Calculations on tetragonal Ni3Ga (I4/mmm) with r2SCAN yield a bulk modulus B0 of 205 GPa.